* InAl3P4 [P-43m], Pt on In's site, an ordered alloy: DD-RSH-CAM nearest-neighbor Pt-P distance (charge state +2) 2.32 Å, magnitude of the Pt displacement from its lattice site for defect charge +2 0.06 Å, nearest-neighbor Pt-P distance (charge state +1) 2.33 Å, magnitude of the Pt displacement from its lattice site for defect charge +1 0.14 Å, nearest-neighbor Pt-P distance (charge state 0) 2.37 Å, magnitude of the Pt displacement from its lattice site for defect charge 0 0.01 Å